Simulation summary

| Formula | Symmetry | System | Theory | Remark | A(¹¹⁹Sn) principal value (smallest in magnitude) [MHz] | Intermediate-magnitude principal value of the ¹¹⁹Sn hyperfine tensor [MHz] | Largest-magnitude ¹¹⁹Sn A-tensor principal component [MHz] |
|---|---|---|---|---|---|---|---|
| rutile SnO₂ | P4₂/mnm, no. 136 | technetium substitutional on tin, charge 0, spin 3/2, about D2h symmetry, nucleus: Sn with 6 O at 2.06 to 2.07 Å, 3.19 Å from the atom with the most spin, mean of 2 alike | HSE06 | the isotropic part lacks core polarization | -175 | -176 | -187 |